Computed values

| Formula | Symmetry | System | Theory | Remark | top zone-centre optical mode [cm^-1] |
|---|---|---|---|---|---|
| Nb4VCrC2N4 | Cm | +3% biaxial strain in the (100) plane | PET-OMAD-S (machine-learned potential) | without LO-TO splitting | 609 |
| TaAu5 | C2/m, #12 | - | PBEsol | without LO-TO splitting | 162 |
| In3PSb2 | I-4m2 | - | PET-MAD-S 1.6 (machine-learned potential) | without LO-TO splitting | 275 |
| CsAgSeF6 | P312, #149 | - | PET-MAD-S 1.6+D3(BJ) (machine-learned potential) | without LO-TO splitting | 497 |
| AgCu2Al4 | Cmmm, #65 | - | PET-OMat-S (machine-learned potential) | without LO-TO splitting | 324 |
| Fe4BiAs | Imma | - | PBEsol | without LO-TO splitting | 298 |
| Sn3Pb3Si2 | P3m1, #156 | (0001) biaxial strain, ε = -0.5% | r2SCAN | without LO-TO splitting | 408 |
| BaLuO6Cl | P312 | - | PBEsol | without LO-TO splitting | 659 |